Computed values

According to PBE+D3(BJ), NaZn2Ge2 [I4/mmm, No. 139] (+2% uniaxial strain parallel to [001]) has a volume of 19 Å³/atom.

According to AM05, GeSi9C2 [Cm] (remark: doubtful: it includes the strain energy of another functional's geometry) has a formation energy of 0.2 eV/atom.

At the GW (G0W0@PBE) level, ZrSSe [P3m1, No. 156] shows a theoretical smallest direct gap of 2.034 eV.

According to PBE, α-cristobalite SiO2 [P43212] (-1% uniaxial strain along [110]) has a lattice constant a of 5.052 Å, a lattice constant c of 7.069 Å, a density of 2.212 g/cm³, a mean distance to the nearest neighbour of 1.636 Å, a shortest distance from Si to its first shell of neighbours of 1.636 Å and a longest distance from Si to its first shell of neighbours of 1.636 Å. Measurements on unstrained SiO2 (cristobalite, P41212) find a density of 2.26 g/cm³ (X-ray density, phase in fly ash sintered at 1200 C, X-ray diffraction). Measurements on unstrained SiO2 (α-cristobalite, P41212) find a = 4.97, c = 6.93 Å (298 K).

According to PBE, SrY2Si2 [P4mm, No. 99] (+2% strain along [001], no Poisson relaxation) has an energy relative to the unstrained cell of 1.172 meV/atom and a uniaxial stress, positive in tension of 0.652 GPa.

According to PBE+D3(BJ), Bi2Te [P4/nmm, No. 129] (at 1 gigapascals) has a theoretical band gap of 0.0 eV.

At the PBEsol level, RuNiGeSi [Pm, No. 6] shows a density of states within about 0.2 eV of the Fermi level of 0.382 states/eV per atom.

At the HSE06@PBE level, Y2NF2Br [P-6m2, No. 187] (at 3 gigapascals) shows a theoretical smallest direct gap of 4.083 eV.